Calculated properties

With RPBE//rev-vdW-DF2, we obtain for the elementary step Al(C2H5)2* + Ti(CH3)Cl3* → Al(C2H5)2Cl* + Ti(CH3)Cl2* on Al-terminated Al3Ti(110) (remark: further bonds break past the saddle) an Ea relative to separately adsorbed reactants of 0.69 eV.

Calculations on interstitial I in IrO2 (P42/mnm) (under 1 bar each of HI and H2, if no compound forms) with r2SCAN meta-GGA (remark: not checked against measurements; the small cell strains the interstitial, raising its energy) yield a base-10 logarithm of the solid solubility of iodine at 100 °C in atoms per matrix atom of -123.8, a base-10 logarithm of the solid solubility of iodine at 400 °C in atoms per matrix atom of -71.2 and a base-10 logarithm of the solid solubility of iodine at 800 °C in atoms per matrix atom of -46.7.

With PBEsol on HSE06 geometries, we obtain for Ir on Si's site in α-quartz SiO2 (P3221) (charge -2, spin 1/2, about C1 symmetry, nucleus: Si with 4 O at 1.58 to 1.64 Å, 3.04 Å from the atom with the most spin) (remark: the isotropic part lacks core polarization) an A_iso(²⁹Si) of 4.21 MHz and a ²⁹Si dipolar hyperfine coupling T (A∥ = a_iso + 2T) of -0.87 MHz.

With r²SCAN-D4/SMD//B3LYP-D4, we obtain for In–As bond cleavage in InCl2(H2O)-AsH2 (a cluster model of InAs) by OH⁻ in aqueous solution (hydrolysis in 1 M etchant with 3 extra explicit solvent waters) (remark: this method missed its lab check; in ωB97M-V/SMD it lies below a neighboring minimum, so is no barrier from that side; includes the metal's uptake of water; the metal may hold too few waters) a free energy of the second transition state (In–As bond breaking) relative to the isolated reactants at 25 °C of 4.5 kJ mol⁻¹.